Computed values

[PBEsol+SOC] AlTi₄N₃ MAX phase, Fe replacing Ti (Fe_Ti) (6-fold site), x_Fe = 12.5% (remark: doubtful: the moment doesn't fit the electron count, so bands are partly filled on this k-mesh): total spin magnetic moment of the cell = 3.643 μB, largest atomic spin magnetic moment = 3.219 μB, largest single-atom μ_orb (magnitude) = 0.050 μB
[r²SCAN] HfCuGeSi (space group P4/nmm), neutral Ge vacancy, 32-atom cell: density of states within about 0.4 eV of the Fermi energy = 0.356 states/eV per atom
[optPBE-vdW] orthorhombic PdIrGe₂ (space group Pmn2₁), neutral B interstitial defect (Bᵢ), 32-atom supercell, elemental reference states (remark: doubtful: it includes the strain energy of another functional's geometry): E_form = 2.28 eV
[GW (G0W0@r2SCAN)] orthorhombic C₂N₂H₅Cl (space group Cmc2₁), ultrathin sheet, 1-layer (remark: doubtful): calculated E_g = 9.72 eV